## SrCa₂Zn₄ON₄ (011̄8) in R3m
r2SCAN results
specific surface energy: 0.84 J/m^2

## PbTi2SnO6 in R3m, (01-12) surface
r2SCAN results
remark: may be polar
specific surface energy: 0.94 J/m^2

## RbRu(CN)₃ (100) in Fm3̄m
r2SCAN+rVV10 results
remark: may be polar
specific surface energy: 0.66 J/m^2

## CuAlTe2 in I-42d, (112) surface
r2SCAN results
remark: may be polar
specific surface energy: 0.52 J/m^2